Simulation summary

When ordered IrGe0.5Si0.5 (space group Pmn21) is calculated with DFT (PBEsol), the formation energy is -0.5 eV/atom.